Computed values

Calculations on CsCl-type RuAl(110) with 12.7 N/nm² at its interface with another CsCl-type RuAl(110) (listed from the bottom up, close-packed rows parallel) with r²SCAN (remark: an idealized interface; a lower structure may exist) yield a Bader charge transfer per unit area, N (positive when the N donates electrons) of -22.4 e/nm².